First-principles data

Compound  Space group  Method  Result
trigonal Cs4Pt3O9Te2  P31m  r²SCAN+rVV10  theoretical density 7.10 g/cc; energy relative to competing phases 136 meV/atom; E_coh 4.06 eV/atom
monoclinic Ti3AlSiN6  P21/m  DFT (r2SCAN)  theoretical density 4.21 g/cc; energy relative to competing phases 97 meV/atom; E_coh 6.20 eV/atom; electronic density of states at the Fermi level N(EF) 0.17 per eV per atom